Computed values

Formula	Theory	Energy from the start [eV]
Si: the Si(001) surface with 2 P and 4 H added, structure 09bdff	PBEsol	-0.36
Ge: germanium with 2 C added and 3 Ge removed, structure eacf4d	PBEsol	-0.11
HfO2: polar orthorhombic HfO2 with 1 C and 1 La added, and 1 Hf and 2 O removed, in charge state +1, structure 758e4f	r2SCAN	-0.75
SiC: 4H-SiC with 3 H added and 1 Si removed, in charge state +1, structure 5352d0	r2SCAN	-10.35
TiN: the TiN(001) surface with 2 Al added and 1 N removed, structure 0d5d85	PBEsol	0.52
AlN: AlN with 2 B and 1 Si added, and 2 Al removed, in charge state +2, structure 5457f5	PBEsol	-0.49
Al2O3: α-Al2O3 with 2 N added and 1 O removed, in charge state −2, structure 751420	PBEsol	0.19
C: diamond with 4 H added, in charge state −1, structure dd8465	PBEsol	-1.70
SiO2: α-quartz with 1 O and 1 P added, and 1 Si removed, in charge state +1, structure bf7c5b	PBEsol	-0.02
Ru: the Ru(0001) surface with 1 F and 2 Ru added, structure 6fb1db	PBEsol	0.15
GaN: GaN with 3 N removed, in charge state +2, structure 4b7682	r2SCAN	-0.12
In2O3: In2O3 with 1 N and 2 Sn added, and 2 In removed, in charge state +1, structure ca15b9	r2SCAN	-0.27